Relaxed structures from a DFT study of Si on P's site at the Ga core of the 90° Shockley partial in GaP (F-43m)

They can include metastable forms and reference structures, such as a clean host or a free molecule. Learned potentials proposed many of the starting structures, and made any amorphous part.

The defect in the dipole's cell (Ga288P287Si, charge -1), relaxed in r2SCAN:
576
Lattice="18.8726 -18.9398 0.0166 21.1277 18.9398 -0.0294 0 0 15.4207" pbc="T T T"
P 19.644 -16.176 0.02
Ga 21.842 -15.366 0.027
P 15.067 -13.031 0.013
P 21.744 -13.006 0.019
Ga 17.296 -12.232 0.017
Ga 23.932 -12.166 0.012
P 10.557 -9.873 0.021
P 17.275 -9.865 0.012
P 23.917 -9.82 0.01
Ga 19.504 -9.071 0.013
P 19.547 -6.708 0.01
P 26.16 -6.695 0.01
Ga 15.101 -5.922 0.003
Ga 21.776 -5.906 0.012
Ga 28.383 -5.943 0.028
Ga 8.313 -5.844 0.021
P 28.442 -3.585 0.025
P 8.302 -3.456 0.026
P 21.9 -3.544 0.01
Ga 3.682 -2.755 0.023
Ga 17.489 -2.771 0.003
Ga 24.138 -2.746 0.016
P 17.792 -0.417 0.006
Ga 1.073 0.401 0.025
Ga 20.041 0.396 0.011
P 34.072 2.693 -0.011
P 20.311 2.754 0.002
P 7.311 2.884 0.01
Ga 15.907 3.537 -0.007
Ga 36.293 3.542 -0.012
Ga 22.563 3.557 0.009
P 16.023 5.895 0
P 22.674 5.922 0.004
P 29.42 5.866 0.014
Ga 18.241 6.692 -0.002
Ga 24.922 6.705 0.011
Ga 31.671 6.67 -0.004
P 11.665 9.067 -0.001
P 18.281 9.052 -0.001
P 24.963 9.078 0.002
Ga 13.887 9.795 0.006
Ga 20.495 9.857 -0.005
Ga 27.204 9.876 0.01
P 13.873 12.125 0.026
P 20.47 12.221 -0.012
P 27.203 12.258 -0.002
Ga 16.057 12.946 -0.022
Ga 22.687 13.018 -0.01
P 22.591 15.381 -0.018
P 3.337 -0.397 0.088
Ga 7.609 0.568 0.115
Ga 29.409 3.476 0.057
Ga 30.676 -2.907 0.171
P 31.269 -0.61 0.587
P 33.315 -0.607 1.61
Ga 10.5 0.653 1.772
P 16.317 -16.185 1.936
Ga 18.529 -15.377 1.947
P 18.423 -13.018 1.943
P 25.028 -12.938 1.936
Ga 13.903 -12.278 1.942
Ga 20.637 -12.218 1.946
P 13.909 -9.889 1.939
P 20.614 -9.859 1.939
P 27.21 -9.826 1.927
Ga 16.151 -9.085 1.942
Ga 29.431 -9.106 1.94
Ga 22.825 -9.048 1.942
P 9.456 -6.652 1.948
P 16.199 -6.711 1.942
P 22.866 -6.694 1.938
Ga 11.724 -5.887 1.907
Ga 18.446 -5.92 1.939
Ga 25.085 -5.902 1.94
P 18.573 -3.555 1.94
P 11.798 -3.52 1.855
P 25.192 -3.547 1.942
Ga 33.75 -2.923 1.903
Ga 14.095 -2.739 1.905
Ga 20.826 -2.749 1.938
P 14.398 -0.381 1.854
P 21.14 -0.397 1.923
P 27.709 -0.43 1.937
Ga 16.673 0.385 1.895
Ga 23.432 0.398 1.911
Ga 37.762 0.395 1.9
P 16.98 2.739 1.915
P 4.071 2.777 1.939
P 23.685 2.756 1.922
P 10.454 2.955 1.919
Ga 32.811 3.406 1.916
Ga 19.215 3.543 1.921
Ga 25.976 3.506 1.941
Ga 12.691 3.634 1.918
Ga 6.217 3.668 1.943
P 32.786 5.819 1.914
P 19.336 5.906 1.924
P 26.046 5.888 1.929
P 12.737 5.97 1.924
Ga 14.958 6.7 1.93
Ga 21.565 6.71 1.927
Ga 8.353 6.784 1.893
P 14.977 9.042 1.942
P 21.61 9.076 1.924
P 28.331 9.055 1.936
Ga 17.18 9.839 1.926
Ga 23.841 9.874 1.926
P 17.15 12.192 1.921
P 23.826 12.244 1.919
Ga 19.348 12.999 1.914
Ga 26.06 13.051 1.924
P 19.246 15.356 1.901
Ga 21.437 16.165 1.904
P 21.127 18.526 1.908
Ga 9.436 -9.051 1.954
P 29.426 -6.777 1.953
Ga 31.649 -6.101 1.986
P 4.867 -3.515 1.953
Ga 27.422 -2.783 1.966
Ga 7.113 -2.684 1.968
Ga 4.478 0.427 1.993
P 30.47 2.661 2.007
Ga 28.305 6.658 1.959
P 31.625 -3.802 2.074
P 6.82 -0.307 2.131
Ga 29.905 0.345 2.228
P 11.256 -0.387 3.705
Ga 34.254 0.331 3.704
Ga 10.724 -2.714 3.797
P 36.613 -0.419 3.766
Ga 1.086 0.402 3.844
Ga 20.011 0.396 3.839
P 34.02 2.698 3.824
P 13.716 2.765 3.832
P 20.312 2.752 3.841
Ga 22.569 3.548 3.847
Ga 36.266 3.516 3.825
P 22.679 5.917 3.848
P 9.44 6.069 3.833
P 18.281 9.049 3.85
P 24.97 9.082 3.849
P 20.464 12.215 3.842
Ga 22.678 13.01 3.842
P 22.572 15.372 3.832
Ga 18.128 16.174 3.818
P 19.647 -16.177 3.871
Ga 21.844 -15.367 3.887
P 15.057 -13.053 3.865
P 21.743 -13.01 3.874
Ga 17.287 -12.246 3.868
Ga 23.938 -12.19 3.88
P 10.556 -9.889 3.876
P 17.276 -9.879 3.864
P 23.914 -9.841 3.87
Ga 12.793 -9.068 3.867
Ga 19.504 -9.077 3.866
Ga 26.122 -9.055 3.861
P 12.825 -6.679 3.859
P 19.553 -6.715 3.861
P 26.142 -6.716 3.868
Ga 28.356 -5.967 3.879
Ga 15.081 -5.893 3.864
Ga 21.78 -5.904 3.864
Ga 8.336 -5.802 3.881
P 28.388 -3.64 3.903
P 34.843 -3.614 3.86
P 15.175 -3.516 3.866
P 21.909 -3.547 3.86
P 8.349 -3.382 3.893
Ga 3.655 -2.765 3.868
Ga 17.459 -2.752 3.857
Ga 24.145 -2.742 3.877
P 3.33 -0.402 3.871
P 17.725 -0.396 3.854
P 24.454 -0.396 3.862
Ga 13.485 0.401 3.86
P 27.067 2.712 3.89
P 7.251 2.918 3.883
Ga 15.934 3.542 3.851
Ga 9.414 3.757 3.874
P 29.419 5.838 3.905
P 16.03 5.899 3.857
Ga 31.668 6.647 3.854
Ga 18.246 6.691 3.853
Ga 24.927 6.703 3.852
Ga 11.665 6.761 3.854
P 11.664 9.091 3.857
Ga 13.888 9.811 3.88
Ga 20.493 9.854 3.85
Ga 27.214 9.885 3.858
P 13.871 12.139 3.907
P 27.219 12.278 3.85
Ga 16.047 12.974 3.851
Ga 30.573 -2.874 3.975
P 31.003 -0.63 3.962
Ga 26.74 0.341 3.965
Ga 29.386 3.435 3.958
Ga 7.721 0.623 4.175
Ga 9.907 0.609 5.305
Ga 37.74 0.382 5.703
P 10.502 2.858 5.722
P 21.145 18.537 5.745
P 16.294 -16.194 5.785
Ga 18.513 -15.391 5.796
P 18.416 -13.028 5.796
P 25.026 -12.956 5.818
Ga 13.927 -12.256 5.794
Ga 20.63 -12.226 5.801
P 13.922 -9.879 5.787
P 20.608 -9.865 5.795
P 27.213 -9.816 5.793
Ga 9.435 -9.056 5.802
Ga 16.16 -9.081 5.787
Ga 29.435 -9.084 5.8
Ga 22.819 -9.049 5.794
P 29.436 -6.752 5.808
P 9.448 -6.655 5.806
P 16.207 -6.712 5.778
P 22.861 -6.696 5.793
Ga 31.645 -6.014 5.849
Ga 11.706 -5.851 5.792
Ga 18.449 -5.921 5.782
Ga 25.079 -5.9 5.794
P 4.808 -3.561 5.794
P 18.574 -3.559 5.771
P 25.189 -3.556 5.805
P 11.757 -3.454 5.798
Ga 20.82 -2.752 5.777
Ga 33.749 -2.805 5.785
Ga 7.02 -2.709 5.804
Ga 14.077 -2.697 5.814
Ga 27.392 -2.701 5.812
P 33.5 -0.454 5.752
P 21.098 -0.398 5.759
P 27.917 -0.442 5.819
Ga 4.29 0.404 5.844
Ga 16.653 0.393 5.814
Ga 23.347 0.405 5.764
P 17.004 2.746 5.777
P 4.049 2.772 5.805
P 23.658 2.762 5.781
Ga 19.235 3.54 5.773
Ga 25.939 3.542 5.792
Ga 32.875 3.476 5.794
Ga 6.212 3.638 5.829
Ga 12.708 3.599 5.769
P 12.742 5.946 5.767
P 19.345 5.905 5.778
P 26.028 5.913 5.788
P 32.823 5.863 5.78
Ga 14.959 6.699 5.789
Ga 21.572 6.701 5.777
Ga 28.289 6.675 5.81
Ga 8.347 6.79 5.775
P 14.98 9.042 5.803
P 21.608 9.066 5.775
P 28.324 9.065 5.791
Ga 17.186 9.834 5.777
Ga 23.835 9.855 5.776
P 17.158 12.184 5.769
P 23.806 12.221 5.77
Ga 19.35 13.008 5.767
Ga 26.033 13.016 5.773
P 19.245 15.368 5.751
Ga 21.44 16.173 5.76
P 31.618 -3.687 5.904
P 6.474 -0.389 5.892
P 14.356 -0.338 5.904
P 30.633 2.639 5.89
Ga 31.177 0.301 6.058
P 9.759 -0.39 7.443
Ga 10.405 -2.69 7.636
Ga 26.667 0.348 7.584
Ga 34.587 0.364 7.6
P 19.632 -16.181 7.73
Ga 21.827 -15.372 7.74
P 15.07 -13.034 7.723
P 21.739 -13.009 7.731
Ga 17.297 -12.235 7.725
Ga 23.928 -12.168 7.73
P 10.55 -9.884 7.731
P 17.276 -9.87 7.718
P 23.915 -9.822 7.723
Ga 12.794 -9.081 7.712
Ga 19.502 -9.074 7.72
Ga 26.126 -9.031 7.716
P 12.842 -6.699 7.694
P 19.544 -6.711 7.715
P 26.157 -6.688 7.722
Ga 8.265 -5.893 7.733
Ga 15.099 -5.92 7.706
Ga 21.768 -5.905 7.716
Ga 28.378 -5.935 7.733
P 15.225 -3.557 7.694
P 28.434 -3.586 7.737
P 34.852 -3.65 7.693
P 8.179 -3.527 7.738
P 21.882 -3.547 7.713
Ga 3.664 -2.759 7.735
Ga 17.493 -2.767 7.703
Ga 24.109 -2.741 7.706
P 17.814 -0.416 7.687
P 24.389 -0.393 7.702
P 36.794 -0.427 7.691
Ga 1.066 0.396 7.739
Ga 20.045 0.399 7.688
P 27.042 2.712 7.712
P 34.075 2.698 7.712
P 7.321 2.784 7.718
P 20.318 2.755 7.706
P 13.804 2.888 7.704
Ga 36.295 3.543 7.699
Ga 15.998 3.606 7.706
Ga 22.565 3.554 7.709
Ga 9.474 3.658 7.663
P 29.411 5.828 7.733
P 16.069 5.946 7.713
P 22.673 5.918 7.711
P 9.449 5.996 7.677
Ga 11.664 6.734 7.693
Ga 18.275 6.721 7.707
Ga 24.916 6.699 7.717
Ga 31.656 6.653 7.703
P 11.665 9.068 7.698
P 18.296 9.072 7.707
P 24.951 9.068 7.711
Ga 13.879 9.823 7.729
Ga 20.507 9.866 7.703
Ga 27.19 9.851 7.719
P 20.471 12.225 7.696
P 27.167 12.225 7.707
Ga 16.057 12.949 7.697
Ga 22.685 13.016 7.699
P 22.579 15.376 7.691
Ga 18.141 16.145 7.692
P 3.314 -0.403 7.804
Ga 7.567 0.397 7.806
Ga 29.364 3.417 7.767
P 13.859 12.163 7.761
Ga 30.655 -2.896 7.893
Ga 13.365 0.589 7.907
P 31.226 -0.606 8.389
Ga 11.159 0.597 9.009
P 33.301 -0.603 9.324
P 11.778 -3.446 9.508
P 16.327 -16.182 9.648
P 25.031 -12.969 9.637
Ga 13.902 -12.283 9.647
P 13.909 -9.897 9.64
P 20.609 -9.861 9.649
P 27.21 -9.831 9.632
Ga 16.151 -9.091 9.645
Ga 29.437 -9.12 9.64
Ga 22.818 -9.05 9.649
P 29.433 -6.794 9.646
P 16.2 -6.72 9.64
P 22.853 -6.697 9.645
Ga 18.442 -5.925 9.643
Ga 25.07 -5.91 9.645
Ga 11.714 -5.839 9.588
P 18.567 -3.561 9.641
P 25.156 -3.556 9.64
Ga 33.751 -2.916 9.621
Ga 20.811 -2.75 9.64
Ga 14.126 -2.715 9.6
P 14.63 -0.395 9.63
P 21.08 -0.394 9.64
P 27.62 -0.44 9.587
Ga 16.824 0.388 9.639
Ga 23.326 0.413 9.619
Ga 37.806 0.403 9.623
P 4.063 2.765 9.646
P 10.542 2.842 9.555
P 17.03 2.751 9.631
P 23.661 2.764 9.644
Ga 32.817 3.409 9.627
Ga 25.951 3.527 9.644
Ga 6.224 3.624 9.616
Ga 19.245 3.552 9.638
Ga 12.706 3.679 9.608
P 32.779 5.818 9.625
P 19.353 5.913 9.635
P 26.034 5.902 9.648
P 12.757 6.004 9.634
Ga 14.977 6.718 9.639
Ga 21.575 6.713 9.638
Ga 8.349 6.778 9.592
P 14.988 9.057 9.65
P 21.613 9.077 9.634
P 28.33 9.054 9.646
Ga 17.192 9.844 9.637
Ga 23.84 9.871 9.637
P 17.161 12.193 9.632
P 23.818 12.238 9.631
Ga 19.358 12.999 9.628
Ga 26.047 13.039 9.638
P 19.26 15.356 9.617
Ga 21.45 16.165 9.624
P 21.161 18.528 9.647
Ga 18.536 -15.376 9.66
P 18.424 -13.018 9.654
Ga 20.636 -12.22 9.656
Ga 9.436 -9.047 9.662
P 9.454 -6.646 9.652
Ga 31.635 -6.052 9.732
P 4.838 -3.532 9.668
Ga 27.377 -2.799 9.65
Ga 7.068 -2.692 9.708
Ga 4.455 0.412 9.718
P 30.464 2.631 9.748
Ga 28.3 6.655 9.664
P 31.592 -3.722 9.846
P 6.737 -0.333 9.857
Ga 29.807 0.334 10.015
P 11.324 -0.349 11.207
Ga 34.312 0.371 11.374
P 12.828 -6.678 11.53
Ga 10.775 -2.652 11.491
P 36.623 -0.42 11.464
Ga 13.533 0.376 11.532
Ga 26.585 0.374 11.497
P 34.047 2.722 11.53
P 13.728 2.76 11.52
Ga 15.937 3.537 11.549
Ga 36.293 3.535 11.534
Ga 9.451 3.707 11.473
P 9.451 6.035 11.507
Ga 18.137 16.165 11.528
P 19.654 -16.179 11.588
Ga 21.851 -15.373 11.592
P 15.063 -13.04 11.573
P 21.742 -13.016 11.584
Ga 17.293 -12.24 11.577
Ga 23.936 -12.205 11.572
P 10.555 -9.883 11.583
P 17.275 -9.874 11.573
P 23.902 -9.858 11.573
Ga 12.794 -9.064 11.558
Ga 19.502 -9.077 11.575
Ga 26.11 -9.086 11.566
P 26.113 -6.753 11.571
P 19.545 -6.715 11.571
Ga 28.338 -6.075 11.573
Ga 15.089 -5.907 11.563
Ga 21.769 -5.908 11.572
Ga 8.349 -5.784 11.588
P 28.32 -3.76 11.565
P 34.853 -3.623 11.563
P 15.196 -3.539 11.554
P 21.884 -3.549 11.57
P 8.381 -3.364 11.595
Ga 3.668 -2.764 11.594
Ga 17.476 -2.76 11.567
Ga 24.113 -2.754 11.567
P 3.363 -0.399 11.631
P 17.803 -0.408 11.607
P 24.36 -0.398 11.562
Ga 1.117 0.404 11.588
Ga 20.046 0.402 11.592
P 27.051 2.714 11.594
P 20.317 2.759 11.573
P 7.274 2.895 11.561
Ga 22.564 3.562 11.57
P 29.413 5.845 11.618
P 16.041 5.895 11.561
P 22.679 5.929 11.568
Ga 18.253 6.69 11.561
Ga 24.925 6.718 11.569
Ga 31.666 6.657 11.561
Ga 11.663 6.764 11.554
P 18.289 9.047 11.561
P 11.663 9.092 11.566
P 24.972 9.094 11.564
Ga 13.89 9.803 11.584
Ga 20.5 9.853 11.562
Ga 27.217 9.896 11.566
P 13.879 12.133 11.614
P 20.473 12.214 11.556
P 27.229 12.289 11.559
Ga 16.057 12.962 11.561
Ga 22.686 13.011 11.559
P 22.585 15.373 11.553
Ga 29.388 3.448 11.672
Ga 30.445 -2.926 11.772
Ga 7.773 0.598 11.824
P 29.864 -0.62 12.3
Ga 10.003 0.618 12.867
P 27.814 -0.595 13.256
P 33.457 -0.471 13.341
Ga 37.737 0.392 13.414
P 10.487 2.887 13.38
Ga 12.686 3.608 13.43
P 16.302 -16.187 13.496
Ga 18.523 -15.386 13.509
P 18.416 -13.024 13.509
P 25.032 -12.946 13.514
Ga 13.94 -12.236 13.502
Ga 20.631 -12.227 13.51
P 13.925 -9.862 13.491
P 20.603 -9.867 13.505
P 27.216 -9.834 13.494
Ga 16.163 -9.075 13.499
Ga 22.814 -9.062 13.5
Ga 29.437 -9.102 13.515
Ga 9.438 -9.045 13.512
P 29.432 -6.771 13.522
P 16.207 -6.709 13.491
P 22.845 -6.71 13.501
P 9.463 -6.647 13.51
Ga 31.645 -6.049 13.55
Ga 11.73 -5.877 13.473
Ga 18.45 -5.921 13.498
Ga 25.063 -5.941 13.502
P 18.577 -3.56 13.494
P 25.134 -3.592 13.503
P 4.854 -3.538 13.513
P 11.804 -3.509 13.463
Ga 27.351 -2.902 13.484
Ga 20.824 -2.752 13.502
Ga 33.741 -2.834 13.471
Ga 7.091 -2.706 13.53
Ga 14.099 -2.75 13.497
P 14.414 -0.393 13.547
P 21.12 -0.398 13.513
Ga 16.691 0.389 13.523
Ga 23.36 0.416 13.508
P 16.984 2.742 13.493
P 4.072 2.775 13.513
P 23.658 2.77 13.502
Ga 19.22 3.543 13.498
Ga 25.933 3.546 13.497
Ga 32.913 3.521 13.5
Ga 6.226 3.657 13.486
P 19.339 5.906 13.494
P 26.031 5.917 13.5
P 32.836 5.894 13.485
P 12.741 5.952 13.469
Ga 14.959 6.687 13.486
Ga 21.568 6.707 13.496
Ga 28.287 6.695 13.519
Ga 8.363 6.769 13.454
P 14.986 9.026 13.502
P 21.611 9.071 13.492
P 28.326 9.08 13.499
Ga 17.189 9.827 13.486
Ga 23.841 9.866 13.493
P 17.166 12.177 13.479
P 23.823 12.234 13.486
Ga 19.356 13.004 13.478
Ga 26.054 13.035 13.486
P 19.253 15.367 13.461
Ga 21.447 16.174 13.473
P 21.139 18.537 13.459
P 31.615 -3.715 13.608
P 6.616 -0.366 13.646
Ga 4.376 0.417 13.586
P 30.677 2.689 13.601
Ga 31.308 0.384 13.842
Si 10.653 -0.309 15.059
Ga 34.528 0.34 15.263
Ga 9.484 3.69 15.335
Ga 12.802 -9.077 15.425
Ga 26.132 -9.042 15.421
P 12.845 -6.701 15.406
P 15.221 -3.558 15.417
P 34.849 -3.648 15.388
Ga 10.609 -2.68 15.37
P 24.528 -0.399 15.367
P 36.751 -0.429 15.369
Ga 26.843 0.385 15.362
Ga 13.176 0.463 15.382
P 27.098 2.737 15.395
P 13.668 2.789 15.392
P 9.452 6.017 15.385
Ga 11.67 6.735 15.401
Ga 18.136 16.145 15.389
